DFT results

Crystal & Space group & System & Functional & Remark & Result \\
\hline
amorphous Ti45N30O25 & - & melt-quenched & DFT (PBEsol) & a learned potential made the glass & typical distance from O to the nearest O 2.58 Å; typical distance from O to the nearest N 2.66 Å; typical distance from O to the nearest Ti 1.95 Å; typical distance from N to the nearest N 2.76 Å; typical distance from N to the nearest Ti 1.96 Å; typical distance from Ti to the nearest Ti 2.77 Å \\
CoAl & Pm$\bar{3}$m, No. 221 & randomly distributed O interstitials, 11.8 per 100 lattice sites, begun with parallel moments & DFT (PBEsol) & the interstitials may not be on their most stable site; not fully relaxed & typical distance from O to the nearest O 2.53 Å; typical distance from O to the nearest Al 1.83 Å; typical distance from O to the nearest Co 1.88 Å; typical distance from Al to the nearest Al 2.78 Å; typical distance from Al to the nearest Co 2.37 Å; typical distance from Co to the nearest Co 2.66 Å \\